Relaxed structures from a DFT study of La on Zr's site next to a vacancy of O in HfZrO4 (Pc)

They can include metastable forms and reference structures, such as a clean host or a free molecule. Learned potentials proposed many of the starting structures, and made any amorphous part.

A periodic cell (Hf24LaO95Zr23, charge -1), relaxed in DD-r2SCAN (20.5% exact exchange):
143
Lattice="-5.2573 -10.0683 5.0593 -5.2122 5.0342 -10.1186 5.2723 -5.0342 -10.1186" pbc="T T T"
Zr -0.117 -1.185 -17.707
O -1.335 -4.866 -16.461
O -1.354 0.184 -16.435
O -0.677 -2.182 -15.893
Hf -2.401 -6.202 -15.173
Hf 0.215 -3.861 -15.165
Hf -2.402 -1.174 -15.16
O -1.244 -4.766 -13.974
O -3.813 -5.253 -13.912
O -3.787 -0.182 -13.914
O -1.167 0.192 -13.916
O -4.573 -7.945 -13.353
O -2 -7.273 -13.427
O -4.501 -2.883 -13.357
O 0.724 -2.847 -13.362
O -1.904 -2.133 -13.329
Zr -2.774 -8.912 -12.652
La 0.057 -6.414 -12.657
Zr -5.363 -6.219 -12.643
Zr -2.706 -3.887 -12.645
Zr 2.532 -3.812 -12.626
Zr -0.121 -1.17 -12.633
Zr -2.744 1.178 -12.642
O -4.002 -10.265 -11.376
O -1.364 -9.881 -11.381
O -3.989 -5.223 -11.38
O 3.919 -4.829 -11.38
O -3.984 -0.191 -11.376
O -1.374 0.203 -11.37
O 1.378 -5.101 -11.296
O -1.387 -4.818 -11.312
O -3.328 -7.886 -10.833
O -5.934 -7.213 -10.816
O -3.308 -2.848 -10.808
O 1.92 -2.773 -10.833
O -5.923 -2.192 -10.826
O -0.681 -2.158 -10.805
O -3.315 2.178 -10.829
O -0.748 -7.264 -10.577
Hf -2.421 -11.233 -10.124
Hf -5.041 -8.898 -10.118
Hf 0.219 -8.932 -10.098
Hf -2.425 -6.201 -10.092
Hf 2.823 -6.182 -10.129
Hf -5.03 -3.87 -10.123
Hf 0.198 -3.852 -10.109
Hf -2.422 -1.171 -10.116
Hf -5.049 1.162 -10.123
O -3.8 -10.249 -8.861
O -3.818 -5.217 -8.86
O 4.042 -4.851 -8.866
O -6.426 -4.849 -8.871
O -3.808 -0.188 -8.86
O -6.417 0.178 -8.857
O -1.186 0.19 -8.855
O -1.182 -9.871 -8.849
O 1.428 -5.234 -8.83
O -1.184 -4.834 -8.83
O -1.896 -12.207 -8.319
O -4.54 -7.91 -8.303
O 0.724 -7.933 -8.278
O -7.163 -7.195 -8.304
O 3.327 -7.208 -8.326
O -4.53 -2.885 -8.291
O 0.708 -2.875 -8.29
O -7.139 -2.165 -8.28
O -1.914 -2.15 -8.288
O -4.54 2.159 -8.314
O -1.96 -7.145 -8.191
Zr -0.127 -11.24 -7.578
Zr -2.761 -8.885 -7.573
Zr 2.502 -8.895 -7.569
Zr -5.383 -6.209 -7.598
Zr -0.131 -6.223 -7.591
Zr -8.004 -3.862 -7.592
Zr -2.747 -3.867 -7.59
Zr 2.483 -3.859 -7.579
Zr -5.364 -1.183 -7.573
Zr -0.136 -1.173 -7.586
Zr -2.761 1.188 -7.589
O 1.246 -10.255 -6.312
O -4.011 -10.228 -6.314
O -1.373 -9.872 -6.313
O -3.971 -5.258 -6.34
O -9.242 -5.237 -6.324
O 1.247 -5.235 -6.307
O -6.631 -4.858 -6.34
O -1.36 -4.836 -6.308
O -3.995 -0.19 -6.326
O -1.374 0.205 -6.321
O -0.705 -12.243 -5.771
O -5.938 -7.21 -5.771
O -8.576 -2.856 -5.791
O -3.302 -2.873 -5.764
O 1.925 -2.863 -5.758
O -0.683 -2.17 -5.755
O -3.326 2.207 -5.798
O -3.311 -7.909 -5.728
O 1.94 -7.901 -5.748
O -0.67 -7.213 -5.744
O -5.895 -2.163 -5.684
Hf 0.188 -13.931 -5.066
Hf -7.673 -6.205 -5.068
Hf -2.41 -6.219 -5.078
Hf -5.015 -3.905 -5.069
Hf 0.191 -3.874 -5.064
Hf -2.421 -1.165 -5.075
Hf -2.435 -11.211 -5.048
Hf -5.062 -8.888 -5.044
Hf 0.199 -8.904 -5.044
O -3.7 -0.048 -3.869
O -3.826 -10.25 -3.793
O -1.199 -9.871 -3.791
O -3.805 -5.262 -3.835
O -9.077 -5.24 -3.811
O -6.445 -4.867 -3.822
O -1.184 -4.863 -3.802
O -1.149 0.173 -3.798
O -7.164 -7.196 -3.254
O -1.941 -12.219 -3.239
O -4.552 -7.906 -3.221
O -1.918 -7.195 -3.236
O 0.671 -2.88 -3.242
O -2.015 -2.139 -3.24
Zr -2.765 -3.901 -2.57
Zr -2.77 -8.884 -2.522
Zr -5.389 -6.185 -2.53
Zr -0.139 -6.227 -2.523
Zr -0.151 -1.179 -2.527
O -4.015 -10.262 -1.257
O -1.395 -9.886 -1.262
O -3.976 -5.261 -1.25
O -1.383 -4.862 -1.238
O -3.429 -2.773 -0.83
O -3.315 -7.911 -0.686
O -5.949 -7.202 -0.704
O -0.744 -2.193 -0.721
Hf -2.451 -11.236 -0.004
Hf -5.066 -8.894 -0.003
Hf -2.431 -6.215 0.007
O -3.825 -10.259 1.258
O -3.816 -5.227 1.268
O -4.562 -7.901 1.808

A periodic cell (Hf24LaO95Zr23, charge +1), relaxed in r2SCAN:
143
Lattice="-5.2808 -10.1022 5.078 -5.2348 5.0511 -10.1561 5.2962 -5.0511 -10.1561" pbc="T T T"
Zr -0.123 -1.184 -17.772
O -1.346 -4.905 -16.505
O -1.367 0.183 -16.498
O -0.695 -2.205 -15.973
Hf -2.426 -6.226 -15.222
Hf 0.213 -3.872 -15.219
Hf -2.413 -1.178 -15.219
O -3.828 -5.271 -13.962
O -1.239 -4.792 -14.014
O -3.787 -0.187 -13.959
O -1.166 0.19 -13.97
O -4.594 -7.965 -13.408
O -1.992 -7.285 -13.449
O -4.527 -2.912 -13.407
O 0.725 -2.865 -13.414
O -1.915 -2.146 -13.385
Zr -2.803 -8.931 -12.689
La 0.032 -6.412 -12.681
Zr -5.388 -6.232 -12.689
Zr -2.71 -3.905 -12.69
Zr 2.536 -3.827 -12.686
Zr -0.117 -1.173 -12.684
Zr -2.752 1.173 -12.695
O -4.022 -10.302 -11.418
O -1.357 -9.889 -11.42
O -3.998 -5.244 -11.414
O -1.363 -4.867 -11.368
O 3.927 -4.863 -11.419
O -3.99 -0.187 -11.403
O -1.377 0.212 -11.412
O 1.366 -5.126 -11.346
O -3.347 -7.912 -10.868
O -5.961 -7.238 -10.85
O 1.932 -2.784 -10.876
O -3.336 2.203 -10.861
O -3.318 -2.855 -10.842
O -5.942 -2.218 -10.843
O -0.685 -2.169 -10.846
O -0.749 -7.305 -10.622
Hf -2.433 -11.266 -10.162
Hf -5.068 -8.936 -10.164
Hf 2.831 -6.193 -10.169
Hf -5.045 -3.898 -10.152
Hf -2.42 -1.171 -10.157
Hf 0.216 -8.971 -10.088
Hf -2.433 -6.232 -10.125
Hf 0.206 -3.857 -10.143
Hf -5.041 1.167 -10.134
O -3.809 -10.292 -8.893
O -1.184 -9.912 -8.869
O 1.439 -5.253 -8.864
O -3.825 -5.242 -8.883
O -6.462 -4.872 -8.911
O 4.064 -4.876 -8.907
O -1.186 -4.841 -8.855
O -3.808 -0.19 -8.882
O -6.424 0.171 -8.873
O -1.176 0.219 -8.886
O -1.9 -12.262 -8.365
O 3.347 -7.25 -8.397
O -4.545 2.184 -8.358
O -4.561 -7.956 -8.34
O 0.728 -7.953 -8.304
O -7.208 -7.222 -8.344
O -4.571 -2.921 -8.286
O 0.712 -2.874 -8.33
O -7.173 -2.179 -8.288
O -1.93 -2.146 -8.316
O -1.962 -7.177 -8.23
Zr -5.414 -6.272 -7.672
Zr -0.131 -11.286 -7.593
Zr -2.768 -8.917 -7.596
Zr 2.526 -8.925 -7.584
Zr -0.14 -6.238 -7.608
Zr -8.071 -3.88 -7.645
Zr -2.749 -3.866 -7.616
Zr 2.491 -3.865 -7.608
Zr -5.371 -1.18 -7.596
Zr -0.132 -1.168 -7.624
Zr -2.762 1.211 -7.617
O -9.295 -5.268 -6.354
O -4.001 -5.316 -6.36
O -6.658 -4.872 -6.383
O -4.013 -0.17 -6.353
O -4.029 -10.256 -6.332
O 1.248 -10.295 -6.325
O -1.38 -9.904 -6.327
O 1.238 -5.247 -6.324
O -1.394 -4.844 -6.296
O -1.378 0.22 -6.347
O -0.713 -12.289 -5.789
O 1.931 -7.917 -5.773
O -5.973 -7.222 -5.802
O -8.608 -2.875 -5.813
O -3.388 -2.856 -5.783
O 1.921 -2.865 -5.782
O -0.707 -2.182 -5.783
O -3.338 2.222 -5.816
O -3.318 -7.908 -5.747
O -0.708 -7.217 -5.728
O -5.915 -2.18 -5.651
Hf -5.124 -3.995 -5.274
Hf 0.19 -13.975 -5.086
Hf -2.451 -11.248 -5.062
Hf -5.075 -8.901 -5.078
Hf 0.197 -8.937 -5.072
Hf -7.715 -6.237 -5.082
Hf -2.419 -6.223 -5.05
Hf 0.193 -3.878 -5.082
Hf -2.441 -1.16 -5.131
O -3.736 -0.071 -3.888
O -3.841 -10.254 -3.804
O -1.207 -9.881 -3.799
O -9.102 -5.247 -3.83
O -3.851 -4.874 -3.787
O -1.14 -4.885 -3.772
O -6.415 -4.804 -3.833
O -1.171 0.153 -3.818
O -4.536 -7.837 -3.29
O -7.19 -7.175 -3.264
O 0.649 -2.891 -3.251
O -2.141 -2.175 -3.287
O -1.954 -12.251 -3.249
O -1.965 -7.152 -3.203
Zr -2.774 -8.909 -2.53
Zr -0.088 -6.284 -2.517
Zr -5.41 -6.192 -2.515
Zr -0.16 -1.18 -2.545
Zr -2.572 -3.94 -2.419
O -4.04 -10.281 -1.27
O -1.403 -9.914 -1.267
O -3.965 -5.254 -1.247
O -1.338 -4.924 -1.192
O -3.502 -2.768 -0.906
O -0.82 -2.281 -0.798
O -3.339 -7.94 -0.677
O -5.968 -7.218 -0.725
Hf -2.466 -11.272 -0.018
Hf -5.104 -8.931 -0.008
Hf -2.438 -6.283 0.05
O -3.858 -10.303 1.25
O -3.82 -5.246 1.288
O -4.589 -7.934 1.807

A periodic cell (Hf24LaO95Zr23, net moment 1 μB), relaxed in r2SCAN:
143
Lattice="-5.2808 -10.1022 5.078 -5.2348 5.0511 -10.1561 5.2962 -5.0511 -10.1561" pbc="T T T"
Zr -0.119 -1.187 -17.773
O -1.343 -4.89 -16.517
O -1.365 0.185 -16.494
O -0.685 -2.197 -15.958
Hf -2.414 -6.224 -15.231
Hf 0.216 -3.874 -15.223
Hf -2.411 -1.179 -15.219
O -3.824 -5.273 -13.962
O -1.24 -4.788 -14.022
O -3.794 -0.187 -13.962
O -1.167 0.193 -13.967
O -1.995 -7.298 -13.474
O -4.593 -7.968 -13.405
O -4.526 -2.902 -13.407
O 0.724 -2.864 -13.414
O -1.916 -2.143 -13.382
Zr -2.792 -8.938 -12.691
La 0.049 -6.429 -12.698
Zr -5.385 -6.237 -12.69
Zr -2.713 -3.905 -12.694
Zr 2.541 -3.828 -12.68
Zr -0.119 -1.177 -12.683
Zr -2.755 1.178 -12.693
O -4.024 -10.301 -11.415
O -1.368 -9.904 -11.417
O -4.005 -5.24 -11.416
O -1.379 -4.851 -11.361
O 3.933 -4.85 -11.419
O -4.007 -0.186 -11.411
O -1.383 0.206 -11.41
O 1.375 -5.125 -11.341
O -3.346 -7.908 -10.871
O -5.96 -7.238 -10.851
O 1.93 -2.784 -10.873
O -5.945 -2.197 -10.852
O -3.329 2.196 -10.862
O -3.322 -2.854 -10.846
O -0.686 -2.169 -10.843
O -0.751 -7.3 -10.624
Hf -2.433 -11.27 -10.162
Hf -5.065 -8.932 -10.16
Hf 2.835 -6.199 -10.17
Hf -5.048 -3.885 -10.157
Hf -2.429 -1.174 -10.156
Hf -5.058 1.173 -10.15
Hf 0.215 -8.966 -10.109
Hf -2.434 -6.225 -10.13
Hf 0.203 -3.863 -10.146
O -3.811 -10.288 -8.893
O -1.184 -9.909 -8.873
O 1.439 -5.255 -8.863
O -3.827 -5.236 -8.89
O -6.454 -4.865 -8.902
O 4.066 -4.869 -8.901
O -1.186 -4.844 -8.859
O -3.816 -0.19 -8.89
O -6.435 0.178 -8.891
O -1.183 0.202 -8.888
O -1.905 -12.255 -8.356
O 3.341 -7.237 -8.371
O -4.556 2.172 -8.35
O 0.724 -7.958 -8.305
O -4.562 -7.945 -8.338
O -7.203 -7.217 -8.335
O -4.558 -2.904 -8.305
O 0.709 -2.883 -8.325
O -7.176 -2.172 -8.312
O -1.93 -2.15 -8.315
O -1.967 -7.173 -8.228
Zr -0.128 -11.284 -7.6
Zr -2.771 -8.917 -7.6
Zr 2.518 -8.924 -7.594
Zr -5.407 -6.249 -7.649
Zr -0.135 -6.241 -7.613
Zr -8.05 -3.874 -7.631
Zr -2.754 -3.873 -7.616
Zr 2.494 -3.87 -7.61
Zr -5.383 -1.182 -7.606
Zr -0.132 -1.174 -7.621
Zr -2.77 1.196 -7.619
O -4.001 -5.286 -6.365
O -6.651 -4.86 -6.357
O -4.012 -0.187 -6.35
O -4.032 -10.261 -6.335
O 1.249 -10.292 -6.331
O -1.382 -9.905 -6.329
O -9.283 -5.261 -6.348
O 1.244 -5.25 -6.325
O -1.382 -4.851 -6.313
O -1.378 0.212 -6.344
O -0.71 -12.289 -5.789
O 1.942 -7.923 -5.769
O -5.966 -7.229 -5.794
O -8.614 -2.866 -5.815
O -3.348 -2.875 -5.762
O 1.929 -2.868 -5.778
O -0.695 -2.183 -5.78
O -3.34 2.217 -5.818
O -3.326 -7.921 -5.748
O -0.687 -7.232 -5.749
O -5.925 -2.179 -5.7
Hf -5.084 -3.958 -5.175
Hf 0.192 -13.977 -5.086
Hf -2.447 -11.251 -5.066
Hf -5.082 -8.915 -5.074
Hf 0.2 -8.936 -5.069
Hf -7.707 -6.231 -5.084
Hf -2.424 -6.235 -5.078
Hf 0.195 -3.882 -5.084
Hf -2.431 -1.163 -5.113
O -3.721 -0.062 -3.887
O -3.84 -10.278 -3.808
O -1.202 -9.894 -3.801
O -9.103 -5.253 -3.826
O -3.821 -5.153 -3.832
O -6.433 -4.854 -3.822
O -1.165 -4.879 -3.797
O -1.158 0.162 -3.815
O -4.562 -7.908 -3.256
O -7.198 -7.203 -3.266
O 0.663 -2.891 -3.253
O -2.07 -2.161 -3.263
O -1.953 -12.255 -3.249
O -1.946 -7.192 -3.229
Zr -2.778 -8.916 -2.535
Zr -0.116 -6.266 -2.53
Zr -5.413 -6.221 -2.528
Zr -2.691 -3.94 -2.52
Zr -0.152 -1.182 -2.539
O -4.035 -10.292 -1.263
O -1.402 -9.912 -1.261
O -4.001 -5.254 -1.259
O -1.389 -4.882 -1.232
O -3.464 -2.778 -0.86
O -3.339 -7.93 -0.69
O -5.974 -7.228 -0.711
O -0.768 -2.224 -0.744
Hf -2.462 -11.273 -0.01
Hf -5.093 -8.93 -0.006
Hf -2.444 -6.253 0.021
O -3.844 -10.296 1.258
O -3.826 -5.247 1.277
O -4.586 -7.932 1.81

A periodic cell (Hf24LaO95Zr23, charge -1), relaxed in r2SCAN:
143
Lattice="-5.2808 -10.1022 5.078 -5.2348 5.0511 -10.1561 5.2962 -5.0511 -10.1561" pbc="T T T"
Zr -0.116 -1.188 -17.776
O -1.344 -4.883 -16.519
O -1.363 0.186 -16.492
O -0.679 -2.191 -15.949
Hf -2.409 -6.223 -15.232
Hf 0.217 -3.875 -15.223
Hf -2.41 -1.178 -15.218
O -3.824 -5.274 -13.963
O -1.244 -4.78 -14.025
O -3.798 -0.185 -13.965
O -1.166 0.195 -13.967
O -2.007 -7.293 -13.477
O -4.594 -7.972 -13.404
O -4.523 -2.896 -13.407
O 0.724 -2.86 -13.411
O -1.916 -2.137 -13.379
Zr -2.784 -8.942 -12.701
La 0.058 -6.434 -12.705
Zr -5.385 -6.239 -12.693
Zr -2.716 -3.901 -12.696
Zr 2.545 -3.825 -12.676
Zr -0.12 -1.174 -12.683
Zr -2.755 1.181 -12.691
O -4.022 -10.299 -11.415
O -1.372 -9.914 -11.42
O -4.008 -5.241 -11.42
O -1.391 -4.838 -11.355
O 3.935 -4.845 -11.419
O -4.004 -0.194 -11.415
O -1.382 0.204 -11.409
O 1.381 -5.12 -11.336
O -3.342 -7.909 -10.872
O -5.96 -7.24 -10.855
O 1.93 -2.781 -10.87
O -5.949 -2.203 -10.864
O -3.33 2.188 -10.867
O -3.321 -2.856 -10.844
O -0.684 -2.169 -10.843
O -0.752 -7.293 -10.62
Hf -2.43 -11.271 -10.164
Hf -5.061 -8.928 -10.158
Hf 2.837 -6.203 -10.169
Hf -5.05 -3.883 -10.163
Hf -2.431 -1.175 -10.156
Hf -5.069 1.166 -10.163
Hf 0.224 -8.964 -10.14
Hf -2.432 -6.223 -10.133
Hf 0.201 -3.865 -10.148
O -3.812 -10.287 -8.893
O -1.183 -9.902 -8.882
O 1.439 -5.255 -8.862
O -3.83 -5.238 -8.894
O -6.45 -4.863 -8.905
O 4.065 -4.865 -8.898
O -1.184 -4.848 -8.864
O -3.819 -0.191 -8.892
O -6.44 0.181 -8.89
O -1.185 0.194 -8.888
O -1.908 -12.246 -8.35
O 3.338 -7.229 -8.357
O 0.724 -7.961 -8.31
O -4.563 -7.939 -8.335
O -7.199 -7.218 -8.336
O -4.554 -2.898 -8.32
O 0.708 -2.886 -8.322
O -7.174 -2.17 -8.31
O -1.927 -2.155 -8.317
O -4.564 2.165 -8.346
O -1.971 -7.169 -8.225
Zr -0.126 -11.276 -7.609
Zr -2.772 -8.915 -7.604
Zr 2.514 -8.924 -7.6
Zr -5.406 -6.231 -7.631
Zr -0.13 -6.245 -7.621
Zr -8.039 -3.875 -7.624
Zr -2.759 -3.88 -7.621
Zr 2.495 -3.872 -7.61
Zr -5.386 -1.186 -7.604
Zr -0.135 -1.177 -7.616
Zr -2.771 1.194 -7.62
O -3.992 -5.277 -6.363
O -6.661 -4.872 -6.361
O -4.032 -10.263 -6.334
O 1.249 -10.29 -6.332
O -1.382 -9.905 -6.333
O -9.285 -5.256 -6.344
O 1.249 -5.253 -6.326
O -1.369 -4.85 -6.328
O -4.016 -0.192 -6.345
O -1.383 0.207 -6.341
O -0.708 -12.286 -5.79
O 1.948 -7.924 -5.767
O -5.965 -7.236 -5.791
O -0.674 -7.24 -5.763
O -8.613 -2.863 -5.809
O -3.319 -2.883 -5.777
O 1.932 -2.87 -5.778
O -0.688 -2.18 -5.774
O -3.341 2.217 -5.818
O -3.326 -7.932 -5.748
O -5.92 -2.172 -5.698
Hf 0.19 -13.977 -5.088
Hf -2.444 -11.248 -5.069
Hf -5.083 -8.916 -5.065
Hf 0.202 -8.933 -5.065
Hf -7.706 -6.226 -5.089
Hf -2.42 -6.238 -5.099
Hf -5.04 -3.922 -5.096
Hf 0.193 -3.886 -5.085
Hf -2.432 -1.169 -5.098
O -3.818 -5.275 -3.851
O -3.714 -0.05 -3.884
O -3.838 -10.285 -3.806
O -1.199 -9.901 -3.805
O -9.114 -5.26 -3.825
O -6.472 -4.879 -3.838
O -1.183 -4.878 -3.815
O -1.151 0.175 -3.812
O -1.953 -12.259 -3.251
O -7.199 -7.216 -3.268
O 0.668 -2.892 -3.254
O -2.036 -2.145 -3.253
O -4.574 -7.93 -3.235
O -1.93 -7.216 -3.248
Zr -2.771 -3.916 -2.576
Zr -2.782 -8.912 -2.533
Zr -5.411 -6.2 -2.541
Zr -0.137 -6.249 -2.535
Zr -0.151 -1.182 -2.538
O -4.036 -10.297 -1.259
O -1.403 -9.919 -1.264
O -3.991 -5.286 -1.249
O -1.391 -4.878 -1.24
O -3.44 -2.783 -0.825
O -3.329 -7.938 -0.684
O -5.975 -7.229 -0.704
O -0.748 -2.204 -0.723
Hf -2.461 -11.273 -0.007
Hf -5.089 -8.923 -0.006
Hf -2.439 -6.237 0.006
O -3.838 -10.297 1.263
O -3.829 -5.247 1.274
O -4.587 -7.93 1.815
